First-principles data

| crystal | symmetry | theory | calculated smallest direct gap [eV] |
|---|---|---|---|
| MgGa2Te4 | P-42m | BLYP | 0.671 |
| Mg4SSe2Te | P-4m2 | DFT-HSE06 | 3.010 |